Calculations on InAl4P3As2 [Imm2] (-3.6% biaxial strain in the (001) plane) with HSE06 yield a longest distance from Al to its first shell of neighbours of 2.433 Å and a strain normal to the (001) plane of 3.453 %.
Calculations on TiNbCN [Pmma] with PBEsol yield a formation energy of -1.14 eV/atom.
With LDA, we obtain for InGa3N4 [I-42m] a volume of 12.1 Å³/atom.
With PET-OMAD-S (machine-learned potential), we obtain for Ga3AlP3N [Amm2] (remark: without LO-TO splitting) a highest zone-center phonon of 457 cm-1.
With MACE-MPA-0 (machine-learned potential), we obtain for Nb2WTiSi4 [Pmm2] (remark: doubtful: it relaxed to a cell whose proportions differ from the given one's by over 8%) a lowest optical phonon at the zone centre (negative if imaginary) of 21.47 cm⁻¹.
Calculations on CdPt2In [Pmm2] with r²SCAN (remark: without LO-TO splitting) yield a highest zone-center phonon of 171 cm-1.
With HSE06, we obtain for C11b Cr2Al ((110)-plane biaxial strain: -0.8%) a volume of 12.1 Å³/atom.
With r²SCAN, we obtain for CdHgZnTe3 [Imm2] a lowest optical phonon at the zone centre (negative if imaginary) of 24.09 cm⁻¹, a mean lattice thermal conductivity at 300 K of 1.476 W/(m K) and a mean lattice thermal conductivity at 300 K with a single isotope of each element of 1.489 W/(m K).